Calculations on cubic Ag3PO4(110) deposited on cubic SrF2(110) with r²SCAN+rVV10 with HSE06 band edges yield a valence band offset of Ag3PO4 with respect to SrF2 of 3.86 eV and a conduction band offset of Ag3PO4 with respect to SrF2 of -3.45 eV.